DFT results

Task: estimate the r2SCAN result for monoclinic ordered MgIn₀.₅Ga₁.₅ [C2/c, no. 15].
Answer: interband ε2 (3 eV) 6.6 and interband ε2 (5 eV) 1.5

Q: What does r2SCAN give for Hf7P4 [C2/m]?
A: The mean Bader charge (Hf) is 1.11 e and the mean Bader charge (P) is -1.95 e.

Task: estimate the r2SCAN+U shifted to the HSE06 gap result for perovskite TbCrO₃ (remark: 4f levels left out).
Answer: onset of direct absorption at 1 per μm 4.67 eV, theoretical onset above band gap 0.26 eV, onset of direct absorption at 10 per μm 5.26 eV, direct absorption at 589 nm 0.00 per μm and efficiency of an ideal solar cell 0.5 μm thick by direct absorption 0.0 %

Q: What does r2SCAN+rVV10 give for monoclinic SnHPO₃ [Cc, no. 9]?
A: The bulk modulus is 22 GPa.

Task: estimate the r2SCAN result for hexagonal PtAg₁₅ [P6̄m2, no. 187].
Answer: mean interband ε2 from 800 to 2500 nm 18

Q: What does HSE06 give for monoclinic Pb₂ZnO₂Cl₂ [C2/m, no. 12]?
A: The theoretical band gap is 3.53 eV.

Q: What does r2SCAN give for tetragonal WCr₃Ni₁₂ [P4/mmm, no. 123]?
A: The site moments (W) is 0.11 μB.

Q: What does r2SCAN give for orthorhombic Pt₅ZnGa₂ [Cmmm, no. 65]?
A: The elastic constant (C44) is 114 GPa, the elastic constant (C55) is 75.6 GPa and the elastic constant (C66) is 93.7 GPa.